Computed values

Rh(CH3C(O)CHC(CH2)O)(acac) adsorbed on Rh(100) (acac: acetylacetonate) was studied in rev-vdW-DF2, where its minimum Rh-Rh bond length between adsorbate and surface equals 2.50 Å, its d(C_ads–Rh_surf), shortest equals 2.12 Å, its d(O_ads–Rh_surf), shortest equals 2.18 Å, its longest C–C bond in the adsorbed species equals 1.51 Å, its maximum Rh–O bond distance in the adsorbate equals 2.02 Å and its maximum C–O bond distance in the adsorbate equals 1.36 Å.